First-principles data

* SrRh₂B₂N (#139), Ca on the Sr site (CaSr), on 1 of 5 sublattice sites: DFT-HSE06 DOS within ~0.4 eV of E_F 0.166 states/eV per atom
* Sr₂PtZn₇ (#115), neutral Pt on the Zn site (PtZn) (site 1 of 5), 30-atom supercell: r²SCAN+SOC DOS within ~0.4 eV of E_F 0.432 states/eV per atom